amorphous InGaZnO4 quenched at 270 K/ps, O atom (bonded to 1 In, 1 Ga and 1 Zn; 3.43 Å from the defect) at interstitial H (charge -1; as a hydroxyl; nearest metals Zn at 2.1 Å, Ga at 2.3 Å, Ga at 2.5 Å, In at 2.9 Å and In at 3.2 Å) by LAK on r²SCAN geometries (remark: such values missed their lab check; a learned potential made the glass; metals trap two of the electrons, and in HSE06 such forms are almost never as stable as charge +1; includes a lasting rearrangement of the glass) => ¹⁷O quadrupole coupling C_Q (eQV_zz/h) 5.88 MHz